compound & space group & case & theory & total magnetic moment difference (cell with one vacancy minus perfect cell) [μ_B] \\
\hline
Ag2ZnGeTe4 & I-4 & neutral Ag monovacancy (VAg) & r2SCAN+rVV10 & 0.00 \\
MgTi3N4 & Pm-3m & neutral N monovacancy (VN) & r2SCAN meta-GGA & 0.00 \\